{"compound": "4H-SiC", "system": "Si–O complex (Si_C–O_i), most favourable atomic arrangement for each defect charge", "method": "DFT-HSE06", "remark": "its two charges lie on unlike sites or axes; not checked against measurements", "transition level ε(2+/0) measured from the VBM [eV]": 1.37, "dε(+2/0)/dP, referenced to the VBM [meV/GPa]": 18, "∂(E_CBM − ε(+2/0))/∂P [meV/GPa]": -15}
{"compound": "α-quartz SiO2(10-10) with 7.6 vicinal silanols per nm², after adsorbing 1.5 HCl per nm²", "system": "reaction HCl(g) → HCl(surface, split or whole), 1.31 nm² cell", "method": "RPBE//r2SCAN+rVV10", "remark": "not checked against measurements", "integral reaction energy at this coverage, averaged from zero coverage [eV]": -0.01, "mean energy of reaction for raising the coverage from 0.8 per nm² to this value [eV]": 0.03}
{"compound": "HfO2 in the tetragonal P42/nmc phase with 6.25% silicon and 6.25% titanium substitution on the cation sublattice", "system": "fully relaxed, single Hf28Si2Ti2O64 SQS", "method": "DFT-r2SCAN", "remark": "not checked against measurements; the tetragonal cell is distorted, and is tetragonal only on average", "pseudocubic short-axis length [angstrom]": 5.013, "b_pc (a_pc ≤ b_pc ≤ c_pc) [angstrom]": 5.025, "largest pseudocubic lattice parameter [angstrom]": 5.261}
{"compound": "ordered Hf0.5Zr0.5O2", "space_group": "No. 7", "system": "Ga–N complex (Ga_Hf–N_O), polar orthorhombic phase, Hf and Zr in alternate (001) planes, charge -1, spin 1/2, on the O site with 2 Hf and 1 Zr at a mean 2.11 Å, about C1 symmetry, nucleus: Zr with 6 O at 2.02 to 2.31 Å and 1 N at 2.25 Å, 2.25 Å from the atom with the most spin", "method": "DD-PBE0 on HSE06 geometries", "remark": "this charge is never the stable one; the isotropic part lacks core polarization", "axial hyperfine parameter b of ⁹¹Zr (defined by A∥ = a + 2b) [MHz]": -0.74}
{"compound": "BCl3 adsorbed on bare Ni(100)", "system": "coverage 1.04 per nm², intact", "method": "r2SCAN+rVV10", "remark": "at best metastable, as a reacted form is lower in r2SCAN+rVV10", "shortest adsorbate–surface Cl–Ni distance [angstrom]": 2.30, "shortest adsorbate–surface B–Ni distance [angstrom]": 2.04, "largest change in B-Cl bond length on adsorption [angstrom]": 0.165}
{"compound": "F⁻(aq) cleavage of Si-O in Si(CF3)(OH)2-OSiH3, a model cluster for a low-k film or a monolayer of silane", "system": "3 additional explicit water molecules, 1 M etchant, associative mechanism", "method": "r2SCAN-D4/SMD//B3LYP-D4", "remark": "this method missed its lab check", "overall free-energy barrier ΔG‡ (25 °C, largest climb from the reactants or any earlier minimum) [kJ mol⁻¹]": 66.8, "decadic logarithm of the Eyring–Polanyi rate per bond in s⁻¹ at 25 °C with etchant at 1 mol dm⁻³": 1.1}
{"compound": "Ga2O3 (amorphous)", "system": "O atom (bonded to 3 Ga; 3.05 Å from the defect) at an O vacancy holding one H (charge -1; as H on metal; the missing O was bonded to 3 Ga; nearest metals Ga at 1.7 Å, Ga at 1.7 Å, Ga at 2.0 Å, Ga at 3.3 Å and Ga at 3.3 Å)", "method": "HSE06 on r2SCAN geometries", "remark": "such values missed their lab check; a learned potential made the glass; metals trap two of the electrons", "NQCC C_Q for ¹⁷O [MHz]": 6.48}
{"compound": "Mo3Si", "space_group": "No. 223", "system": "substitutional W impurity at the Si site", "method": "DFT-r2SCAN", "QTAIM atomic charge q(W) [e]": -0.19, "local magnetic moment on W [μB]": 0, "V_rel [Å3]": 6.4, "closest W-Mo contact [angstrom]": 2.77}
{"compound": "rearranged form of amorphous Si3N4 with F and NH", "system": "one impact of a neutral 5 eV H atom, incident along the normal, aimed at a point 0.1 Å from the highest Si atom, on a line that passes 0.69 Å from F 0.6 Å above the top and 0.10 Å from Si 0.8 Å below the top, slab at 0 K, depths below the host's highest atom, negative above it", "method": "r2SCAN molecular dynamics", "remark": "the total energy wasn't well conserved; one trajectory, not a mean; a learned potential made the glass", "projectile KE after 14.6 fs [eV]": 3.89, "projectile KE after 16.9 fs [eV]": 3.99, "projectile KE after 24.1 fs [eV]": 0.51, "projectile KE after 26.4 fs [eV]": 1.83, "projectile KE after 36.7 fs [eV]": 3.47, "projectile KE after 44.1 fs [eV]": 3.28}
{"compound": "amorphous In-Ga-Zn oxide (In:Ga:Zn = 3:1:2)", "system": "In atom (with a share of the trapped electrons; neighbours O at 2.13, 2.21, 2.28 and 2.43 Å; H at 2.22 Å; nearest metal In at 2.73 Å; 1.96 Å from the defect) at an O vacancy holding one H (charge -1; as H on metal; the missing O was bonded to 3 In and 1 Ga; nearest metals In at 2.0 Å, Ga at 2.1 Å, In at 2.2 Å, In at 2.2 Å and Zn at 3.3 Å)", "method": "HSE06 on r2SCAN geometries", "remark": "such values missed their lab check, which had only other elements; a learned potential made the glass; it may ionize in a larger cell; metals trap two of the electrons, and in HSE06 such forms are almost never as stable as charge +1", "QCC C_Q for In-115 [MHz]": -376, "asymmetry parameter of the nuclear quadrupole interaction": 0.39}
{"compound": "clean Al(111)", "system": "band of the antisymmetric Al-O stretch of O bonded to three Al (mixed with the Al-O stretch of O bonded to Al and Mo; the higher in wavenumber of 2 such; one mode per cell) at the reacting site after the step MoO2Cl2 → MoOCl2* + O*, computational cell 1.1 nm² in area", "method": "r2SCAN+rVV10", "remark": "the product may have lower forms", "mean bond length ⟨r⟩ of the stretching bonds [angstrom]": 1.829, "axial component of the bond's Cartesian interatomic force constant [eV/Å²]": 9.7, "weight of the assigned motion in the band [%]": 55}
{"compound": "bare wurtzite ZnO(10-10)", "system": "W atom (in F4W; bonded to 4 F, and to 2 O of the surface) of the adsorbed product of the step WF5* → WF4* + F* (earlier: WF6 dissociates at its bond to F), coverage 0.75 per nm²", "method": "PBEsol ΔSCF on r2SCAN+rVV10 geometries", "remark": "its lab check passed, but had no case like this; its calibration, in a metal, may not carry over; the product may have lower forms; less sure, as electrons probably drifted into a level that the hole pulls down; functionals disagree widely; less sure for a transition metal in a compound", "W 4f7/2 core ionization energy (relative to the vacuum level of the surface with no adsorbate, calibrated using one experimental peak) [eV]": 40.95}